molecular O$_2$ at an interstitial site in a-InGaZnO$_4$ with a reduced density of 4.75 g/cm³, void-adjacent site where it sits as triplet O$_2$ in charge state 0, neither O bonded to a metal | r2SCAN (remark: a learned potential made the glass; not checked against measurements, and a related check on crystals missed; one site in one model) | acceptor level (-1/0) below E$_c$: 0.03 eV
interstitial O in amorphous In-Ga-Zn oxide (In:Ga:Zn = 4:1:1), at a site where it rests at charge 0 as a peroxide ion, with O bonded to Ga at 1.94 Å, Zn at 2.11 Å, In at 2.47 Å, and O bonded to In at 2.25 Å, In at 2.29 Å | HSE06 (relaxed in HSE06) (remark: a learned potential made the glass; not checked against measurements, and a related check on crystals missed; one site in one model) | acceptor level (-1/0) below E$_c$: 0.82 eV | double acceptor level (-2/-1) below E$_c$: 0.66 eV | transition level (-2/0) above E$_v$: 1.56 eV | acceptor level (-1/0) above E$_v$: 1.47 eV | double acceptor level (-2/-1) above E$_v$: 1.64 eV
H interstitial in an amorphous In-Zn mixed oxide (In:Zn = 2:1 by moles of metal), averaged over sites | HISS (remark: a learned potential made the glass; not checked against measurements; some of its traps are shallow in r2SCAN, and may ionise in a larger cell) | transition level (-1/+1) below E$_c$: -0.75 eV | +1/-1 defect level depth below the conduction band edge (positive = below E$_C$), after any hop to a lower-energy site in each charge state: -0.76 eV | thermodynamic transition level (+1/-1) below E$_C$ (only the hydride considered at q = -1): -1.01 eV
fluorine substituting for oxygen in amorphous gallium zinc oxide with Ga:Zn = 5:1, at the oxygen site whose three bonds to gallium measured 1.82, 1.84 and 1.95 Å before defect formation | DD-PBE0 (remark: a learned potential made the glass; not checked against measurements; one site in one model; may include the glass's own relaxation; the ion has left its site, so it's more like an interstitial near a neutral vacancy) | transition level (-1/+1) below E$_c$: 0.66 eV